Formula; Case; Theory; Lowest Wiberg bond order from Zn to ammonia; Highest Wiberg bond order from Zn to ammonia
aqueous [Zn(NH3)5]²⁺; trigonal bipyramidal, singlet; ωB97M-V/SMD//B3LYP-D4 with no outer waters; 0.12; 0.16